Calculations on the (100) surface of CaZrP (P4/nmm) (10.2 Å film) with HSE yield a mean density of states in a window of roughly ±0.2 eV centred on EF of 0.458 states/eV per atom.

With r²SCAN, we obtain for tetragonal ordered In0.8Al0.2P (I-4m2) a direction-averaged hole mass mh (harmonic mean) of 0.222 mₑ.

Calculations on the (100) facet of tetragonal LaRh2P2 (I4/mmm) (4.1 Å thick) with optB88-vdW yield a mean density of states in a window of roughly ±0.2 eV centred on EF of 0.971 states/eV per atom.

Calculations on a (100)-cut slab of Al2BP3 (thickness ≈ 7 Å, indices referred to the ordered cell, As substituted for the outermost P) with GGA-PBEsol yield a VBM depth below vacuum of 5.31 eV.

With r²SCAN, we obtain for a Sb-on-Se substitution in trigonal Th2N2Se (P-3m1) (substituted fraction x = 1/6) a cell length a of 4.044 Å, a unit-cell parameter c of 7.305 Å, an average nearest-neighbor distance at the 12-coordinate dopant site of 3.450 Å and a change in cell volume per atom of 1.725 %.

With GGA-PBEsol, we obtain for ScPtPd6 (P4/mmm) a mean density of states in a window of roughly ±0.4 eV centred on EF of 1.161 states/eV per atom.

Calculations on a neutral O monovacancy (next to 2 Ti) in orthorhombic CaTi2IrO8 (Cmmm) (24-atom supercell, elemental reference states) with GGA-PBEsol yield an E_form of 0.91 eV.

With GGA-PBEsol, we obtain for rhombohedral La2AsTe (R-3m) a mean density of states in a window of roughly ±0.4 eV centred on EF of 0.430 states/eV per atom.

With r²SCAN+rVV10, we obtain for a Rh-on-Si substitution in trigonal InSiTe3 (P-31m) (substituted fraction x = 1/6) (remark: doubtful) a net magnetic moment of the simulation cell (spin only) of 0.500 μ_B and a highest spin magnetic moment among all atomic sites of 0.196 μ_B.

With r²SCAN, we obtain for the (0001) facet of rhombohedral YBiO3 (R-3) (9.8 Å thick) a VBM depth below vacuum of 6.41 eV.

With GGA-PBEsol, we obtain for SrNiSi2 (R3m) a Debye characteristic temperature from elastic data of 392.9 K.

With HSE, we obtain for the (10-10) facet of hexagonal Ca2Pd6Ge3 (P-62m) (18.9 Å thick) a mean density of states in a window of roughly ±0.2 eV centred on EF of 0.352 states/eV per atom.